First-principles data

r²SCAN gives PbFCl-type NdSeF an avg. Bader vol. (Nd) of 17.4 Å³, an avg. Bader vol. (Se) of 28.8 Å³ and an avg. Bader vol. (F) of 12.2 Å³.

r²SCAN gives U2Ti3Si4 [P21/c] an avg. Bader vol. (U) of 21.2 Å³, an avg. Bader vol. (Ti) of 11.2 Å³ and an avg. Bader vol. (Si) of 20.8 Å³.

r2SCAN+rVV10 predicts that Fr3TiTe3 [C2/m] has an avg. Bader vol. (Fr) of 46.3 Å³, an avg. Bader vol. (Ti) of 13.8 Å³ and an avg. Bader vol. (Te) of 57.0 Å³.

r²SCAN gives TiNi6Zn [P4/mmm] an avg. Bader vol. (Ti) of 8.8 Å³, an avg. Bader vol. (Ni) of 11.7 Å³ and an avg. Bader vol. (Zn) of 10.5 Å³.

r²SCAN predicts that Y3MgAgAu2Ga2 [Amm2] has an avg. Bader vol. (Y) of 16.0 Å³, an avg. Bader vol. (Mg) of 7.5 Å³, an avg. Bader vol. (Ag) of 28.3 Å³, an avg. Bader vol. (Au) of 32.5 Å³ and an avg. Bader vol. (Ga) of 21.9 Å³.

r²SCAN gives CrMn6GaN2 [P4/mmm] an avg. Bader vol. (Cr) of 15.3 Å³, an avg. Bader vol. (Mn) of 12.1 Å³, an avg. Bader vol. (Ga) of 18.4 Å³ and an avg. Bader vol. (N) of 9.7 Å³.

r²SCAN gives YCrO4F [C2/m] an avg. Bader vol. (Y) of 11.9 Å³, an avg. Bader vol. (Cr) of 7.2 Å³, an avg. Bader vol. (O) of 16.1 Å³ and an avg. Bader vol. (F) of 16.0 Å³.

r²SCAN gives ordered NbW1.5Mo1.5 [Immm] an avg. Bader vol. (Nb) of 14.3 Å³, an avg. Bader vol. (W) of 17.8 Å³ and an avg. Bader vol. (Mo) of 16.1 Å³.